First-principles data

* amorphous SiO2 network, one CO2 molecule, at one cell's bottleneck, in a ring of 7 Si and 7 O atoms, centred 2.06 Å from the nearest atom of the undisturbed glass, closest contact C to O 2.55 Å, at the transition state: r2SCAN+rVV10 (remark: a learned potential made the glass) q_Bader(molecule) -0.03 e, greatest distance between bonded atoms of the molecule 1.169 angstrom, max. glass-atom displacement 0.52 angstrom, strain energy E_strain of the host glass 0.38 eV